Simulation summary

## (100) monoclinic Y₃Sc₂InN₆ surface [C2/m], 5.0 Å thick
LDA results
remark: doubtful
work function: 3.40 eV

## K2NaCdF6 [I4/m], (100) surface, 6.0 Å film
HSE results
work function: 8.65 eV